Simulation summary

| crystal | case | functional | remark | result |
|---|---|---|---|---|
| amorphous TiO2 with 4.1 OH per nm², carrying the product of O-H* + MoO2Br2 → O-MoO2Br* + HBr | reaction MoO2Br* + H2 → MoHOBr(OH)*, 1.46 nm² cell, gas at 10 Pa | transition-state theory on rev-vdW-DF2//r2SCAN+rVV10 | not checked against measurements; one patch of a glass that a learned potential made; the precursor's own reaction is doubtful; with estimated vibrations | log10[k(250 °C)/s⁻¹] for the adsorbed precursor state reacting -5.3 |
| SiO2(101) (α-cristobalite, NH2 coverage 4.9 nm⁻²) | reaction Ru(tmm)(CO)3 → Ru(tmm)(CO)2* + CO (Ru(tmm)(CO)3 = tricarbonyl(trimethylenemethane)ruthenium), 1.63 nm² cell | r2SCAN+rVV10 | this method missed its lab check on barriers; a lower path may exist; the slab has a lower form; the surface is metastable, as it has a lower form | barrier height measured from the adsorbed state 1.60 eV; apparent barrier (transition state vs. separated reactants) 1.03 eV |
| a-InGaZnO4 with an OH site density of 6.9 sites/nm² | reaction O-H* + Hf(OtBu)4 → O-Hf(OtBu)3* + tBuOH (Hf(OtBu)4 = tetrakis(tert-butoxo)hafnium), 2.33 nm² cell | HSE06-D3(BJ)//r2SCAN+rVV10 | r2SCAN+rVV10 missed its lab check on barriers; includes a rearrangement of the surface; one patch of a glass that a learned potential made; the adsorbed molecule has a nearly broken bond; the slab has a lower form | barrier height measured from the adsorbed state 0.30 eV |
| amorphous Ta2O5 with 4.7 OH/nm² after O-H* + Ru(cymene)(chd) → O-Ru(cymene)(chd·H)* | reaction Ru(cymene)(chd·H)* + H2 → RuH(cymene)* + chd·H2, 1.27 nm² cell | rev-vdW-DF2//r2SCAN+rVV10 | not checked against measurements; one patch of a glass that a learned potential made; other bonds change too; the slab has a lower form | reaction energy to the adsorbed products, relative to the separated reactants 0.45 eV; net reaction energy with reactants and products at infinite separation 0.46 eV; desorption energy of the gaseous by-product 0.01 eV |
| clean W(110) surface | reaction WOCl4 → WOCl3* + Cl* at a full inhibitor layer of butanethiol (bound by BuSH → C4H9S* + ½ H2; 6.1 per nm²), 1.48 nm² cell | rev-vdW-DF2//r2SCAN+rVV10 | not checked against measurements; the inhibitors move aside, over an unknown barrier | reaction energy to the adsorbed products, relative to the separated reactants 0.04 eV |
| wurtzite CoO(0001) with 5.7 bridging OH per nm² (a model of cobalt's native oxide) | reaction Ru(tmm)(CO)3 → Ru(tmm)(CO)2* + CO (Ru(tmm)(CO)3 = tricarbonyl(trimethylenemethane)ruthenium) at a full inhibitor layer of (dimethylamino)trimethylsilane (bound by SiMe3(NMe2) + H* → SiC3H9* + C2H7N; 2.8 per nm²), 1.40 nm² cell | rev-vdW-DF2//r2SCAN+rVV10 | not checked against measurements; from a constrained structure, not a true saddle; this method nearly closes the oxide's gap | apparent barrier (transition state vs. separated reactants) 3.26 eV; barrier height measured from the adsorbed state 3.59 eV; change in transition-state energy due to the inhibitor (inhibited − uninhibited, most favorable site on each) 2.36 eV |
| Cu2O(100) with 5.6 bridging OH per 100 Å² (model for the native oxide on copper) | reaction Ru(EtCp)2 → C14H17Ru* + H* (by C-H scission, and then H2O leaves to the gas; Ru(EtCp)2 = bis(ethylcyclopentadienyl)ruthenium) at a full inhibitor layer of 3-hexyne (bound by hexyne + H* → C6H11*; 2.8 per nm²), less one molecule per cell,, 1.43 nm² cell, gas at 10 Pa | transition-state theory on rev-vdW-DF2//r2SCAN+rVV10 | not checked against measurements; with estimated vibrations | log10(r_net / s⁻¹) per site at 150 °C, competing reactions neglected -7.6; log10(r_net / s⁻¹) per site at 250 °C, competing reactions neglected -6.4; log10(r_net / s⁻¹) per site at 350 °C, competing reactions neglected -5.5 |
| disordered RuO2 layer on Ru(0001), with 3.8 OH per nm² (a model of ruthenium's native oxide) | reaction Ta(NMe2)5 → C10H29N5Ta* + H* (by C-H scission; Ta(NMe2)5 = pentakis(dimethylamido)tantalum), 1.57 nm² cell, gas at 10 Pa | transition-state theory on r2SCAN+rVV10 | this method missed its lab check on sticking probabilities; one patch of a glass that a learned potential made; other bonds change too; with estimated vibrations | log10 of the pre-exponential factor for the reaction from the adsorbed state in s⁻¹ at 250 °C 13.1; log10[k(250 °C)/s⁻¹] for the adsorbed precursor state reacting 6.7 |